Q: What does r²SCAN + T-matrix and Boltzmann transport give for nitrogen-site carbon in beta-Si3N4 (2c (on the threefold axis) N site, neutral, 1 unpaired electron, 1e20 defects/cm³, averaged over directions) (remark: this method missed its lab check; leaves out scattering by the defect's spin or reorientation; this method makes the pure crystal's conductivity far too high)?
A: The 1/κ_defective − 1/κ_pristine at 300 K is 0.68 m K/kW.